Within PBEsol, ZnHgV2O7 [C2] (C2 order with 33% unlike pairs) is found to have an onset energy of strong light absorption (abs. coeff. 10/μm) of 2.494 eV, a reflectivity R(λ = 589 nm) of 24.76 %, an index of refraction at 589 nm of 2.957, an extinction coefficient at 589 nm of 0.252, an index of refraction at 193 nm of 1.769 and an extinction coefficient at 193 nm of 1.580.
Y4V3GaO12 [P-1] was studied in MACE-MPA-0 (machine-learned potential), where its lowest zone-center optical phonon frequency (negative if imaginary) equals 87.22 1/cm.
Within HSE06, AgC5N6H3 [#14] (uniaxial [001] strain of -1.2%) is found to have a calculated direct gap E_g,dir of 3.103 eV.
D019 Co3W [#194] ((0001)-plane biaxial strain: -1.2%) was studied in HSE06, where its calculated energy gap equals 0.00 eV.
Within PET-MAD-S 1.6 (machine-learned potential), Cl4HNa5 [#139] is found to have a ΔE_f of -1.72 eV/atom.
CdSiN2 [I-42d] (+2.4% biaxial strain in the (001) plane, other dimensions held) was studied in GLLB-SC, where its calculated energy gap equals 2.73 eV.
Al5Mn2Sc [#139] ((001)-plane biaxial strain: -0.8%) was studied in PBEsol, where its calculated energy gap equals 0.00 eV.
CaZn7O12 [Im-3] was studied in optPBE-vdW, where its volume equals 10.8 Å³/atom.
Within AM05, ZrNi2As2 [I4/mmm] is found to have a ΔE_f of -0.61 eV/atom.
Within r2SCAN, LiZr4TiGe4 [P4/m] is found to have a density of 6.401 g/cm^3, an average nearest-neighbour interatomic distance of 2.648 Å, a unit-cell parameter a of 6.926 Å, a unit-cell parameter c of 3.841 Å and an average nearest-neighbor distance at the 4-coordinate Li site of 2.759 Å.
Within rVV10, NbS3SeSn [#156] is found to have a ΔE_f of -0.70 eV/atom.
GeS2Sc2Te2 [#25] was studied in r2SCAN, where its density equals 4.510 g/cm^3, its average nearest-neighbour interatomic distance equals 2.582 Å, its unit-cell parameter a equals 5.602 Å, its unit cell dimension b equals 5.691 Å, its unit-cell parameter c equals 11.13 Å and its mean first-shell distance at the Sc site equals 2.793 Å.
Within HSE06, CCrHf4N4 [#107] is found to have a largest on-site spin moment of 3.249 μB.
Within revTPSS, SSe5Sn2Ti [#156] is found to have a calculated direct gap E_g,dir of 0.462 eV.
Zr2TiZn3 [P4/mmm] was studied in PBEsol, where its bulk modulus B equals 121 GPa.
Within r²SCAN+D3(BJ), C6H4ClP3 [#2] is found to have a ΔE_f of 0.18 eV/atom.
Within r2SCAN, Mg2RuIn [P63/mmc] is found to have a near-Fermi-level density of states (DOS, window half-width ≈ 0.2 eV) of 0.496 states/eV per atom.
Within SevenNet-l3i5 (machine-learned potential), CoHf4Zr [#123] is found to have a volume of 20.1 Å³/atom.
Within r2SCAN, YRu4Si6 [I-42m] (-4.5% uniaxial strain along [110]) is found to have a volume of 15.8 Å³/atom.
Within PET-MAD-S 1.6 (machine-learned potential), ordered In0.75Ga0.25P0.25Sb0.75 [#6] is found to have a bulk modulus B of 48 GPa.
Within rev-vdW-DF2, ordered WS0.5Se1.5 [#156] is found to have a bulk modulus B of 53 GPa.
Within r²SCAN+D3(BJ), C5H4Br2OS2 [C2/c] (at 2 GPa) (remark: doubtful: the result may have an error that comes from the set-up or the analysis) is found to have a CBM effective mass of 1.45 m_e.
PbZn3S2Se2 [Cmm2] was studied in PBEsol, where its bulk modulus B equals 48 GPa.
hexagonal close-packed lutetium (uniaxial [11-20] strain of -1.5%) was studied in SevenNet-l3i5 (machine-learned potential), where its elastic strain energy equals 0.815 meV per atom and its uniaxial stress σ (positive in tension) equals -0.601 GPa.